Calculated properties

At the r2SCAN level, Ca2GeN (space group Cmcm) shows a shear modulus of 25.2 GPa, a Young's modulus of 66.2 GPa, a Poisson ratio of 0.31 and a universal anisotropy index of 1.5. At the r2SCAN level, Sn<sub>3</sub>AlSc<sub>5</sub> (space group P6<sub>3</sub>/mcm, No. 193) shows a shear modulus of 44.0 GPa, a Young's modulus of 111 GPa, a Poisson ratio of 0.26 and a universal anisotropy index of 0.03. At the r2SCAN level, SnGaAg<sub>2</sub>Sr (space group I4mm, No. 107) shows a shear modulus of 19.3 GPa, a Young's modulus of 52.2 GPa, a Poisson ratio of 0.35 and a universal anisotropy index of 0.75. At the r2SCAN level, MgBa<sub>2</sub>SbO<sub>6</sub> (space group Fm-3m, No. 225) shows a shear modulus of 57.1 GPa and a universal anisotropy index of 0.01.